Calculated properties

crystal & symmetry & system & theory & remark & average electron effective mass [m_0] \\
\hline
ordered Hf0.5Ti0.5S2 & P2/m, No. 10 & two-dimensional structure, 2-layer slab & PBE+D3(BJ) & doubtful & 0.46 \\
ordered GeS0.5Se0.5 & P2_1/m, No. 11 & - & DFT (LDA) & - & 0.24 \\
Ga4TeSe2S & Cm & - & rVV10 & - & 0.11 \\
CoBr2Cl & Cmcm, No. 63 & - & DFT (LDA) & - & 1.10 \\
Ca2MgCdF8 & Pmm2, No. 25 & - & DFT-PBEsol & - & 0.61 \\
Li2TaNbO6 & R-3, No. 148 & - & WC & - & 0.60 \\
Hg2Al3InTe8 & C2 & - & PBE+D3(BJ) & - & 0.19 \\
LaSiGeNbO8 & I-4m2, No. 119 & - & WC & doubtful & 5.71 \\
Hf2ZrS3Se3 & Cm, No. 8 & - & DFT (r2SCAN) & doubtful & 0.54 \\
Si4C2SnGe & Pm, No. 6 & - & DFT-PBE & doubtful: the gap is so narrow that the bands may be inverted & 0.32 \\
RbK5F6 & C2/m, No. 12 & - & DFT-PBE & - & 0.54 \\
BiSb5Se2Te7 & Cm, No. 8 & - & r²SCAN+rVV10 & doubtful: the gap is so narrow that the bands may be inverted & 0.16 \\